DFT results

We ran r2SCAN+U on Ba2CuTeO6 (I4/mmm) and found that its occupation n_5p per Te atom is 1.2, its DOS-weighted average of E − E_VBM over occupied Te 5p states is -5.45 eV, its occupation n_2p per O atom is 5.2 and its DOS-weighted average of E − E_VBM over occupied O 2p states is -2.17 eV.
We ran r2SCAN on CaMgIn2 (Pnma) and found that its occupation n_5s per In atom is 1.3, its centroid of the occupied In 5s PDOS (EF = 0) is -5.83 eV, its occupation n_5p per In atom is 2.8 and its centroid of the occupied In 5p PDOS (EF = 0) is -2.57 eV.
When cerium nickel arsenide (Ce2Ni12As7) (No. 174) is calculated with r2SCAN, the occupation n_4s per As atom is 1.6, the centroid of the occupied As 4s PDOS (EF = 0) is -12.40 eV, the occupation n_4p per As atom is 3.8 and the centroid of the occupied As 4p PDOS (EF = 0) is -4.84 eV.
When rubidium platinum fluoride (RbPtF6) (No. 2) is calculated with r2SCAN, the occupation n_4p per Rb atom is 6.0, the DOS-weighted average of E − E_VBM over occupied Rb 4p states is -7.52 eV, the occupation n_5d per Pt atom is 7.0, the DOS-weighted average of E − E_VBM over occupied Pt 5d states is -4.42 eV, the occupation n_2p per F atom is 5.5 and the DOS-weighted average of E − E_VBM over occupied F 2p states is -3.15 eV.
When intermetallic Zr5Ni2Pt (No. 140) is calculated with r2SCAN, the occupation n_4d per Zr atom is 3.1, the centroid of the occupied Zr 4d PDOS (EF = 0) is -1.91 eV, the occupation n_3d per Ni atom is 8.8, the centroid of the occupied Ni 3d PDOS (EF = 0) is -2.36 eV, the occupation n_5d per Pt atom is 8.8 and the centroid of the occupied Pt 5d PDOS (EF = 0) is -4.31 eV.
We ran r2SCAN+rVV10 on yttrium zirconium telluride (YZrTe4) (No. 10) and found that its occupation n_4d per Y atom is 2.0, its occupation n_4d per Zr atom is 2.8, its occupation n_5s per Te atom is 1.8, its centroid of the occupied Te 5s PDOS (EF = 0) is -10.30 eV, its occupation n_5p per Te atom is 4.4 and its centroid of the occupied Te 5p PDOS (EF = 0) is -1.83 eV.
When cesium europium chromium oxide (CsEuCr2O8) (No. 164) is calculated with r2SCAN, the occupation n_3d per Cr atom is 3.9, the DOS-weighted average of E − E_VBM over occupied Cr 3d states is -3.75 eV, the occupation n_2p per O atom is 4.7 and the DOS-weighted average of E − E_VBM over occupied O 2p states is -2.16 eV.
When C12H15IO6 (P21) is calculated with r2SCAN+rVV10, the occupation n_2p per C atom is 2.6, the DOS-weighted average of E − E_VBM over occupied C 2p states is -5.37 eV, the occupation n_1s per H atom is 0.6, the DOS-weighted average of E − E_VBM over occupied H 1s states is -5.95 eV, the occupation n_2p per O atom is 4.6 and the DOS-weighted average of E − E_VBM over occupied O 2p states is -4.52 eV.
When Cs2RbTl3Cl6 (C2/m) is calculated with r2SCAN+rVV10, the occupation n_6p per Tl atom is 0.7, the occupation n_3p per Cl atom is 5.6 and the DOS-weighted average of E − E_VBM over occupied Cl 3p states is -1.40 eV.
When Y4AgTe2Se (P2/m) is calculated with r2SCAN+rVV10, the occupation n_5p per Te atom is 4.5, the centroid of the occupied Te 5p PDOS (EF = 0) is -4.16 eV, the occupation n_4p per Se atom is 4.6 and the centroid of the occupied Se 4p PDOS (EF = 0) is -4.87 eV.
When Ba4CaZn5 (P4/mmm) is calculated with r2SCAN, the occupation n_5p per Ba atom is 6.0, the centroid of the occupied Ba 5p PDOS (EF = 0) is -14.09 eV, the occupation n_3d per Zn atom is 10 and the centroid of the occupied Zn 3d PDOS (EF = 0) is -7.21 eV.
When intermetallic RuZn2Al (No. 71) is calculated with r2SCAN, the occupation n_4d per Ru atom is 7.9, the centroid of the occupied Ru 4d PDOS (EF = 0) is -2.38 eV, the occupation n_3d per Zn atom is 9.9, the centroid of the occupied Zn 3d PDOS (EF = 0) is -7.66 eV, the occupation n_3p per Al atom is 2.5 and the centroid of the occupied Al 3p PDOS (EF = 0) is -4.43 eV.
We ran r2SCAN+rVV10 on C12H20Cl8N2Ni3O2 (P-1) and found that its occupation n_2p per C atom is 2.9, its DOS-weighted average of E − E_VBM over occupied C 2p states is -5.19 eV, its occupation n_2p per O atom is 5.0, its DOS-weighted average of E − E_VBM over occupied O 2p states is -5.42 eV, its occupation n_3p per Cl atom is 5.6 and its DOS-weighted average of E − E_VBM over occupied Cl 3p states is -2.12 eV.
When potassium plutonium oxide (K3PuO4) (No. 65) is calculated with r2SCAN+U, the occupation n_2p per O atom is 4.8 and the DOS-weighted average of E − E_VBM over occupied O 2p states is -2.23 eV.
When intermetallic Sc5ZrRu6 (No. 71) is calculated with r2SCAN, the occupation n_3d per Sc atom is 1.8, the centroid of the occupied Sc 3d PDOS (EF = 0) is -1.82 eV, the occupation n_4d per Zr atom is 3.0, the centroid of the occupied Zr 4d PDOS (EF = 0) is -2.33 eV, the occupation n_4d per Ru atom is 7.5 and the centroid of the occupied Ru 4d PDOS (EF = 0) is -1.74 eV.
When intermetallic MnAu7 (No. 225) is calculated with r2SCAN, the occupation n_3d per Mn atom is 5.4, the centroid of the occupied Mn 3d PDOS (EF = 0) is -3.89 eV, the occupation n_5d per Au atom is 9.8 and the centroid of the occupied Au 5d PDOS (EF = 0) is -4.53 eV.
When F2 I1 O2 Tl1 (No. 29) is calculated with r2SCAN, the occupation n_6s per Tl atom is 1.9, the DOS-weighted average of E − E_VBM over occupied Tl 6s states is -1.95 eV, the occupation n_6p per Tl atom is 0.4, the DOS-weighted average of E − E_VBM over occupied Tl 6p states is -2.90 eV, the occupation n_5p per I atom is 2.2 and the DOS-weighted average of E − E_VBM over occupied I 5p states is -5.09 eV.
We ran r2SCAN on intermetallic LaIn3 (No. 139) and found that its occupation n_5d per La atom is 2.5, its centroid of the occupied La 5d PDOS (EF = 0) is -1.94 eV, its occupation n_4f per La atom is 0.1, its centroid of the occupied La 4f PDOS (EF = 0) is -1.27 eV, its occupation n_5s per In atom is 1.2 and its centroid of the occupied In 5s PDOS (EF = 0) is -4.99 eV.
We ran r2SCAN on O6 Se2 Te1 (No. 14) and found that its occupation n_2p per O atom is 4.7 and its DOS-weighted average of E − E_VBM over occupied O 2p states is -3.87 eV.
When intermetallic Nb5W4Mo (No. 123) is calculated with r2SCAN, the occupation n_4d per Nb atom is 4.2, the centroid of the occupied Nb 4d PDOS (EF = 0) is -2.12 eV, the occupation n_5d per W atom is 4.9, the centroid of the occupied W 5d PDOS (EF = 0) is -2.01 eV, the occupation n_4d per Mo atom is 5.3 and the centroid of the occupied Mo 4d PDOS (EF = 0) is -1.93 eV.
When calcium manganese aluminum germanide (CaMn6AlGe5) (No. 8) is calculated with r2SCAN, the occupation n_4p per Ge atom is 3.2 and the centroid of the occupied Ge 4p PDOS (EF = 0) is -3.33 eV.
When intermetallic Mg5Pd2In5 (No. 12) is calculated with r2SCAN, the occupation n_4d per Pd atom is 9.5, the centroid of the occupied Pd 4d PDOS (EF = 0) is -3.51 eV, the occupation n_5s per In atom is 1.4, the centroid of the occupied In 5s PDOS (EF = 0) is -5.63 eV, the occupation n_5p per In atom is 2.7 and the centroid of the occupied In 5p PDOS (EF = 0) is -2.88 eV.
When rubidium thallium molybdenum bromide (Rb2TlMoBr6) (No. 59) is calculated with r2SCAN+U+rVV10, the occupation n_4p per Rb atom is 6.0, the DOS-weighted average of E − E_VBM over occupied Rb 4p states is -9.80 eV, the occupation n_6s per Tl atom is 1.9, the DOS-weighted average of E − E_VBM over occupied Tl 6s states is -3.44 eV, the occupation n_6p per Tl atom is 0.9 and the occupation n_4d per Mo atom is 4.6.
We ran r2SCAN on manganese aluminum germanide (Mn3Al9Ge) (No. 194) and found that its occupation n_4p per Ge atom is 3.0 and its centroid of the occupied Ge 4p PDOS (EF = 0) is -4.92 eV.